When the point defect In(Au) in body-centered cubic gold (substitution level 1/32) is calculated with PET-MAD-S 1.6 (machine-learned potential), the substitutional energy is -0.47 eV.
We ran DFT-PBE on In2Bi [P63/mmc] (remark: doubtful: the k-mesh, or the interpolation on it, may be too coarse) and found that its lattice parameter along the a axis is 5.516 Å, its cell parameter along the c axis is 6.786 Å, its theoretical density is 8.146 g/cc, its average distance from each atom to its closest neighbor is 3.254 Å and its min. internuclear distance is 3.185 Å. In experiments on it, a = 5.496, c = 6.579 Å (C7).
We ran DFT-PBE on ordered Ga0.5Al0.5P(11-20) surface [R3m] (7.7 Å thin film) (remark: doubtful: it includes the strain energy of another functional's geometry) and found that its surface energy per unit area is 0.84 J/m2.
When a sheet of α-SnO [P4/nmm] (3 layers) is calculated with RPBE, the computed minimum direct energy gap is 2.041 eV. In the lab, bulk SnO (P4/nmm) shows a smallest direct gap of 2.27 eV.